Relaxed structures from a DFT study of Si on Ge's site next to Y on Ge's site in GeO2 (P3121)

They can include metastable forms, forms that only their symmetry keeps from distorting, and reference structures, such as a clean host or a free molecule. Many lattices were held, and may come from another functional. Learned potentials proposed many of the starting structures, and made any amorphous part.

A supercell with the defect (40 Ge, 84 O, 1 Si and 1 Y atoms, charge -1), relaxed in r2SCAN:
126
Lattice="-2.4936 4.3191 -11.3491 12.4682 -4.3191 0 -9.9746 -8.6383 0" pbc="T T T"
Ge 1.366 -6.3 -11.328
Ge -6.051 -2.021 -11.285
Ge 3.886 -1.936 -11.343
Ge 1.318 2.372 -11.334
O -1.643 -0.353 -11.07
O 8.191 -0.224 -11.026
O -9.26 -4.711 -10.814
O -4.265 -4.678 -10.836
O 0.771 -4.73 -10.849
O -6.664 -0.447 -10.818
O 3.245 -0.392 -10.83
O -4.092 1.666 -10.234
O -3.758 -7.252 -9.966
O -6.351 -3.126 -9.954
O -1.259 -2.962 -10.039
O 3.735 -3.026 -9.979
O 1.177 -7.351 -9.933
O 1.207 1.307 -9.945
Ge 7.263 0.04 -9.555
Ge -0.261 -4.281 -9.498
Ge 4.795 -4.316 -9.458
Y -2.981 0.051 -9.492
Ge -5.267 -4.395 -9.416
Ge -10.253 -4.345 -9.41
Ge 2.233 -0.013 -9.443
O -6.292 -5.755 -8.988
O -1.304 -5.594 -8.983
O 1.199 -1.334 -8.959
O 6.15 -1.181 -8.96
O 3.747 -5.612 -8.932
O -4.14 -1.605 -8.876
O -1.246 2.942 -8.895
O -1.678 -8.238 -8.174
O 0.734 -3.933 -8.089
O 5.794 -3.855 -8.093
O -9.23 -3.909 -8.049
O 3.219 0.334 -8.029
O -4.315 -4.182 -7.95
O -1.698 0.376 -7.841
Ge -6.089 -6.755 -7.558
Ge -1.119 -6.677 -7.615
Ge 1.336 -2.379 -7.556
Ge 6.381 -2.276 -7.613
Ge 3.874 -6.682 -7.55
Ge -3.741 -2.563 -7.519
Ge -1.051 1.902 -7.465
O 0.534 -6.911 -7.085
O -2.026 -2.669 -7.107
O 2.998 -2.616 -7.052
O 8.058 -2.513 -7.143
O -4.438 -7.035 -7.045
O -6.948 -2.622 -7.02
O 0.643 1.769 -7.022
O -1.966 -6.04 -6.211
O 3.021 -5.978 -6.184
O 0.468 -1.731 -6.178
O 5.521 -1.689 -6.195
O 0.594 -10.23 -6.138
O -6.845 -6.022 -6.148
O -4.431 -1.905 -6.03
Ge -3.618 -6.285 -5.686
Ge 1.362 -6.241 -5.691
Ge -1.214 -1.955 -5.727
Ge 3.864 -1.939 -5.686
Ge 8.897 -1.872 -5.725
Ge 6.352 -6.319 -5.602
Ge -8.505 -6.22 -5.632
O -1.765 -8.983 -5.207
O 3.326 -8.976 -5.172
O -4.228 -4.736 -5.15
O 0.715 -4.701 -5.179
O 3.224 -0.4 -5.153
O 5.774 -4.731 -5.148
O -1.776 -0.407 -5.146
O 8.662 -2.95 -4.359
O -3.772 -7.314 -4.268
O 1.231 -7.317 -4.311
O -1.384 -3.037 -4.343
O 3.716 -3.007 -4.299
O -8.69 -7.261 -4.229
O -6.327 -3.08 -4.233
Ge -2.734 -8.634 -3.784
Ge 2.283 -8.619 -3.807
Ge -0.312 -4.306 -3.807
Ge 4.744 -4.322 -3.788
Ge 9.664 -4.275 -3.808
Ge -5.206 -4.339 -3.747
Ge 2.251 0 -3.743
O 1.249 -9.934 -3.31
O 3.736 -5.666 -3.301
O -1.299 -5.648 -3.261
O 8.548 -5.517 -3.279
O 6.197 -1.312 -3.291
O -6.222 -5.654 -3.21
O 1.166 -1.267 -3.234
O -6.68 -8.287 -2.371
O -1.726 -8.265 -2.394
O 3.313 -8.287 -2.424
O -4.163 -3.879 -2.41
O 0.683 -3.878 -2.436
O 5.707 -3.917 -2.377
O 10.671 -3.861 -2.435
Ge 1.369 -10.981 -1.907
Ge -1.066 -6.72 -1.883
Ge 3.957 -6.743 -1.927
Ge 6.333 -2.358 -1.888
Ge -3.637 -2.281 -1.926
Ge -6.066 -6.738 -1.839
Ge 1.244 -2.338 -1.833
O 0.607 -6.99 -1.461
O -1.953 -2.282 -1.503
O 3.009 -11.278 -1.369
O -4.401 -6.954 -1.355
O 5.623 -6.94 -1.426
O 7.99 -2.591 -1.383
O 2.904 -2.595 -1.336
O 0.518 -10.246 -0.557
O -4.518 -10.326 -0.527
O -6.939 -6.084 -0.464
O -1.9 -6.077 -0.461
O 3.155 -6.123 -0.512
O 8.035 -5.997 -0.482
O 0.332 -1.637 -0.513
Ge 1.449 -6.217 -0.098
Si -1.262 -1.723 -0.121
Ge -1.121 -10.531 -0.019
